First-principles data

Calculations on In3GaN4 in P-43m with PBEsol (remark: doubtful: it includes the strain energy of another functional's geometry) yield an energy of mixing from InN and GaN in the F-43m structure of 29.78 meV/atom.